PET-OMAD-S (machine-learned potential) run on Cs2PbCl2Br2 (I4/mmm), (100) surface, 11.2 Å film finished: surface energy per unit area = 0.10 J/m^2
HSE06 run on Al3Mg2Rh (P63/mmc) finished: density of states N(E) averaged over approximately E_F ± 0.4 eV = 0.335 states/eV per atom
PBEsol run on Al2CuPt3 (P4/mmm) finished: V/N = 13.9 Å³/atom
PBEsol run on S2SiTe3Y6 (C2/m) finished: density of states N(E) averaged over approximately E_F ± 0.4 eV = 0.375 states/eV per atom, Hill shear modulus = 45.90 GPa, aggregate Young's modulus Y (VRH) = 114.7 GPa, ν (Hill average) = 0.250, polycrystalline longitudinal sound velocity = 4.942 km/s, S-wave velocity of the polycrystalline material = 2.855 km/s